O vacancy plus H close to the interface between amorphous HfO$_2$ and a MoS$_2$ monolayer, within non-crystalline HfO$_2$, 1.1 Å from interface no. 1 by HISS (remark: one site in one model; one charge is only metastable; the passivant doesn't stay bonded at the defect; includes a wider rearrangement of the stack; a broken-symmetry spin state; the same calculation in HSE06 missed its lab check) => trap level E$_t$(+1/0) measured from E$_V$ of the MoS$_2$ monolayer 2.95 eV
vacant O site near the amorphous Al$_2$O$_3$/monolayer MoS$_2$ interface, 3-coordinated site (all Al) in amorphous Al$_2$O$_3$, 4.4 Å away from interface 1 by HSE06+D3(BJ) (remark: one site in one model; one charge is only metastable; includes a wider rearrangement of the stack; not converged with the cell's size; a lower structure may be missing; this method missed its lab check) => trap level E$_t$(+2/+1) measured from E$_V$ of the MoS$_2$ monolayer 2.86 eV, (+2/+1) CTL below the CBM of monolayer MoS$_2$ -0.74 eV, (+2/+1) charge transition level above the VBM of amorphous Al$_2$O$_3$ 3.60 eV, (+2/+1) charge transition level below the CBM of amorphous Al$_2$O$_3$ 1.84 eV, trap level E$_t$(+2/0) measured from E$_V$ of the MoS$_2$ monolayer 2.64 eV, (+2/0) CTL below the CBM of monolayer MoS$_2$ -0.52 eV
an S vacancy near the interface of h-BN on monolayer MoS2, 1.5 Å into the monolayer MoS2 from interface 1 by TASK (remark: one site in one model; one charge is only metastable; includes a wider rearrangement of the stack; a broken-symmetry spin state; the same calculation in HSE06 missed its lab check) => trap level E$_t$(-1/-2) measured from E$_V$ of the MoS$_2$ monolayer 2.13 eV
vacant S site near the amorphous SiO$_2$/monolayer MoS$_2$ interface, 1.5 Å into monolayer MoS$_2$ from interface 1, site bonded to 3 Mo by HISS (remark: one site in one model; one charge is only metastable; the same calculation in HSE06 missed its lab check) => trap level E$_t$(+1/0) measured from E$_V$ of the MoS$_2$ monolayer -0.05 eV